Computed values

We ran DFT-r2SCAN on the (111) surface of TaNb6W3 (space group P21/m) and found that its surface energy is 2.86 J/m2.

We ran r²SCAN+rVV10 on 1L InSe contacted by Bi(0001) and found that its ideal work of separation (unrelaxed) is 0.249 J/m2, its interlayer spacing at the contact is 3.30 angstrom, its work function Φ of the contact is 4.13 eV and its E_vac(with sheet) − E_vac(without sheet) is 0.201 eV.